First-principles data

[MACE-MPA-0+D3(BJ) (machine-learned potential)] (11-20) InCdSbS surface (R3m, No. 160), thickness t = 8.8 Å: E_surf = 0.4 J m⁻²